compound & space group & system & method & remark & result & observed \\
\hline
RuO2 & I41/amd & - & DFT-PBE & doubtful: it includes the strain energy of another functional's geometry & enthalpy of formation -0.84 eV atom⁻¹ & RuO2 (P42/mnm): formation enthalpy = -305 kJ/mol, or -1.054 eV/atom \\
AlGaNP & P3m1, trigonal & -1% uniaxial deformation along [11-20] & DFT-PBEsol & - & mean atomic volume 15.4 Å3/atom & - \\
As$_{2}$Mg$_{4}$S & P4/mmm, tetragonal & - & MACE-MPA-0 (machine-learned potential) & without LO-TO splitting & ω$_{max}$(Γ) 284 cm^-1 & - \\
STeW & R3m, rhombohedral & [0001], [1-100] shear strain component = +1.5% & PBE+D3(BJ) & - & average distance from each atom to its closest neighbor 2.521 angstrom; shortest Te nearest-neighbour distance 2.719 angstrom; maximum distance from Te to its first-shell neighbors 2.722 angstrom & - \\
hafnium telluride HfTe$_{2}$ & - & two-dimensional crystal, under an in-plane biaxial strain of +3% & SCAN & - & ionization energy 5.02 eV & - \\
HfLaNaO$_{6}$Sn & I-4, tetragonal & -1.6% uniaxial deformation along [110] & PET-OMAD-S (machine-learned potential) & - & mean atomic volume 13.0 Å3/atom & - \\
hafnium tantalum silicide HfTaSi$_{2}$ & Pmm2, orthorhombic & at p = 2.5 GPa & DFT-r2SCAN & - & density of states within about 0.4 eV of the Fermi energy 0.415 states/eV per atom & - \\
Cu$_{6}$S$_{4}$SeTe & P3m1, trigonal & - & PET-MAD-S 1.6 (machine-learned potential) & - & enthalpy of formation -0.24 eV atom⁻¹ & - \\